Computed values

| Formula | Case | Functional | Remark | Apparent activation energy along the proposed path, relative to the reactant in the gas phase [eV] |
|---|---|---|---|---|
| *MoO<sub>2</sub>Cl<sub>2</sub> → *MoO<sub>2</sub>Cl + *Cl on Mo(110) predosed with oxygen to 6.2 atoms nm⁻² | slab cell with a surface area of 1.12 nm² | r2SCAN+rVV10//rev-vdW-DF2 | the same calculation in rev-vdW-DF2 missed its lab check on clean surfaces' barriers; the layer rearranges into a higher form than its reference, and a lower one may exist; no saddle, and the path may rise further | -4.39 |